DFT results

With HSE, we obtain for tetragonal CdGa2GeAs4 [No. 121] (temperature: 300) a HSE06 κph(300 K) along the crystallographic c axis from the Peierls–Boltzmann equation of 13.41 W/mK.
Calculations on monoclinic Li3LaF6 [No. 11] with r²SCAN+U yield a cell volume per atom of 11.0 Å^3/atom.
Calculations on tetragonal Cu2ZnGe5P8 [No. 119] with r²SCAN+rVV10 yield a net spin moment of 0.00 μB per atom.
Calculations on tetragonal Ac2MnO4 [No. 138] with r²SCAN yield a formation energy from the elements of -3.08 eV/atom.
Calculations on sulvanite Cu3NbTe4 with HSE yield a calculated energy gap of 1.57 eV.
Calculations on monoclinic TlBiNiMnO6 [No. 7] with r²SCAN yield a maximum local magnetic moment of 2.60 μB, a saturation magnetisation μ_0M_s of 0.52 T and an energy change from FM to the most stable non-FM ordering of 11 meV per magnetic atom.
Calculations on monoclinic ordered MgSnAs0.5P1.5 [No. 5] with r²SCAN+rVV10 yield a largest eigenvalue of κ_lat (r2SCAN, phonon BTE, T = 300 K) of 16.09 W/mK and a ΔκL/κL from natural to isotopically pure composition (r2SCAN+vdW, 300 K) of 3.7 %.
Calculations on pyrite-type gold diantimonide (start: r²SCAN) with G0W0 from r²SCAN yield a hot-electron lifetime at 2 eV (G0W0) of 7.7 fs, a λ_IMFP of electrons at an energy of 2 eV (G0W0) of 3.7 nm, a τh at 2 eV (G₀W₀) of 7.8 fs, a G0W0 hole inelastic mean free path at 2 eV of 4.8 nm and a λ_IMFP of electrons at an energy of 5 eV (G0W0) of 1.4 nm.
Calculations on cubic actinium nitride [No. 225] with HSE yield a calculated Eg (direct) of 0.50 eV, a calculated band gap with SOC of 0.24 eV, a calculated density of 9.56 g/cm3 and a decomposition energy ΔEd (compound minus competing phases) of 22 meV atom⁻¹.
With r²SCAN, we obtain for tetragonal ordered Mg0.5Hg0.25Cd0.25S [No. 111] a cell volume per atom of 24.0 Å^3/atom.
Calculations on orthorhombic Ag3PSe4 [No. 18] with r²SCAN+rVV10 yield a net spin moment of 0.00 μB per atom.
With r²SCAN+U, we obtain for tetragonal Mn2TiO6 [No. 136] a net spin moment of 0.00 μB per atom.
With Boltzmann equation in PET-MAD, on a structure that the potential relaxed and DFT didn't, we obtain for orthorhombic ZrSn3O8 [No. 71] (temperature: 300) a MLIP-BTE fraction of phonon thermal conductivity arising from intermode tunneling at 300 K of 2.00 %, a relative contribution of four-phonon processes to the scattering of heat-carrying modes at 300 K, from the Boltzmann transport equation with a machine-learned potential of 4.0 %, a Λ50 at 300 K (phonon BTE, MLIP) of 61.3 nm, a phonon thermal conductivity along a at 300 K from the BTE with MLIP force constants of 24.01 W/mK, a BTE-calculated LTC along the b axis at 300 K using a machine-learning force field (MLFF) of 24.25 W/mK and a c-axis κ_lat at 300 K from Boltzmann transport with a machine-learned force field of 36.90 W/mK.
With r²SCAN, we obtain for monoclinic PtZn4 [No. 8] a cell volume per atom of 14.7 Å^3/atom.
With r²SCAN, we obtain for monoclinic Sr4Pt5Cd [No. 12] an ω_log (r2SCAN) of 8.0 meV, a defect-free London length λL with the r2SCAN functional of 72 nm, a clean-limit coherence length (r2SCAN) of 658 nm, a relative width of the superconducting gap distribution on the Fermi surface (r2SCAN functional) of 107 % and a r2SCAN-calculated λ × mean-squared phonon energy of 45 meV².
With r²SCAN, we obtain for the (0001) surface plane of hexagonal Mg2SbN [No. 194] a surface energy γ of 1.04 J m⁻².